DFT (r2SCAN) run on amorphous SiO2/largely crystalline HfO2 with a layer of Zr-Ca oxide containing 75% Zr and 25% Ca (remark: a learned potential made the glass) finished: ΔVT = -0.308 V, added stack thickness Δt = 2.509 Å, energy per cation relative to the crystalline oxide = 0.098 eV
DFT (r2SCAN) run on amorphous SiO2/predominantly crystalline HfO2 with an oxide layer of 50% silver and 50% lutetium at 10.9×10¹⁴ cations/cm² (remark: a learned potential made the glass; this method failed its lab check) finished: ΔVT = -1.001 V, added stack thickness Δt = 3.247 Å, energy per cation relative to the crystalline oxide = 0.097 eV
DFT (r2SCAN) run on amorphous SiO2/largely crystalline HfO2 with a layer of Te-La oxide containing 75% Te and 25% La (remark: a learned potential made the glass) finished: ΔVT = -0.716 V, added stack thickness Δt = 3.469 Å, energy per cation relative to the crystalline oxide = -0.390 eV
DFT (r2SCAN) run on amorphous SiO2/largely crystalline HfO2 with a layer of Ta-Ba oxide containing 75% Ta and 25% Ba (remark: a learned potential made the glass) finished: ΔVT = -0.510 V, added stack thickness Δt = 3.260 Å, energy per cation relative to the crystalline oxide = -0.461 eV
DFT (r2SCAN) run on amorphous SiO2/largely crystalline HfO2 with a layer of Ag-Ti oxide containing 75% Ag and 25% Ti (remark: a learned potential made the glass) finished: ΔVT = -0.882 V, added stack thickness Δt = 2.017 Å, energy per cation relative to the crystalline oxide = -0.034 eV
DFT (r2SCAN) run on amorphous SiO2/largely crystalline HfO2 with an oxide layer of 75% Pb and 25% Sr (remark: a learned potential made the glass) finished: ΔVT = -1.010 V, added stack thickness Δt = 2.920 Å, energy per cation relative to the crystalline oxide = -0.568 eV
DFT (r2SCAN) run on amorphous SiO2/largely crystalline HfO2 with a layer of Ta-Sc oxide containing 75% Ta and 25% Sc (remark: a learned potential made the glass) finished: ΔVT = -0.075 V, added stack thickness Δt = 2.997 Å, energy per cation relative to the crystalline oxide = 0.179 eV
DFT (r2SCAN) run on amorphous SiO2/largely crystalline HfO2 with an oxide layer of 50% Ag and 50% Y, at 10.9×10¹⁴ cations/cm² (remark: a learned potential made the glass; this method failed its lab check) finished: ΔVT = -1.019 V, added stack thickness Δt = 3.376 Å, energy per cation relative to the crystalline oxide = 0.023 eV
DFT (r2SCAN) run on amorphous SiO2/largely crystalline HfO2 with a layer of Nb-Tl oxide containing 50% Nb and 50% Tl (remark: a learned potential made the glass) finished: ΔVT = -0.577 V, added stack thickness Δt = 3.098 Å, energy per cation relative to the crystalline oxide = -0.525 eV
DFT (r2SCAN) run on amorphous SiO2/largely crystalline HfO2 with a layer of Ta-P oxide containing 75% Ta and 25% P (remark: a learned potential made the glass) finished: ΔVT = -0.209 V, added stack thickness Δt = 3.463 Å, energy per cation relative to the crystalline oxide = -0.118 eV
DFT (r2SCAN) run on amorphous SiO2/largely crystalline HfO2 with a layer of Mg-La oxide containing 75% Mg and 25% La (remark: a learned potential made the glass) finished: ΔVT = -0.414 V, added stack thickness Δt = 1.834 Å, energy per cation relative to the crystalline oxide = -0.135 eV
DFT (r2SCAN) run on amorphous SiO2/largely crystalline HfO2 with a layer of Nb-Sr oxide containing 75% Nb and 25% Sr (remark: a learned potential made the glass) finished: ΔVT = -0.516 V, added stack thickness Δt = 3.154 Å, energy per cation relative to the crystalline oxide = -0.423 eV
DFT (r2SCAN) run on amorphous SiO2/largely crystalline HfO2 with a layer of Pr-Zr oxide containing 50% Pr and 50% Zr (remark: a learned potential made the glass) finished: ΔVT = -0.477 V, added stack thickness Δt = 2.727 Å, energy per cation relative to the crystalline oxide = -0.121 eV
DFT (r2SCAN) run on amorphous SiO2/largely crystalline HfO2 with a layer of Dy-B oxide containing 75% Dy and 25% B (remark: a learned potential made the glass) finished: ΔVT = -0.259 V, added stack thickness Δt = 2.446 Å, energy per cation relative to the crystalline oxide = -0.089 eV
DFT (r2SCAN) run on amorphous SiO2/largely crystalline HfO2 with a layer of Ba-Cs oxide containing 75% Ba and 25% Cs (remark: a learned potential made the glass) finished: ΔVT = -1.542 V, added stack thickness Δt = 3.309 Å, energy per cation relative to the crystalline oxide = -1.465 eV
DFT (r2SCAN) run on amorphous SiO2/largely crystalline HfO2 with a layer of Nb-Mo oxide containing 75% Nb and 25% Mo (remark: a learned potential made the glass) finished: ΔVT = -0.178 V, added stack thickness Δt = 3.650 Å, energy per cation relative to the crystalline oxide = -0.023 eV